Compound	Case	Method	Remark	Harmonic wavenumber [cm-1]	Harmonic wavenumber with D in place of H [cm-1]
alpha-cristobalite SiO2(101) with mixed OSiMe3/OH termination (2.4 and 2.4 groups/nm², respectively)	band of the rock of CH3 bonded to Si (the highest in wavenumber of 3 such; one mode per cell) at the reacting site after the step O-H* + HfCl4 → O-HfCl3* + HCl, 1.6 nm² surface cell	r²SCAN+rVV10	such values missed their lab check in r2SCAN+rVV10; one of several forms of this termination; the product may have lower forms	891	736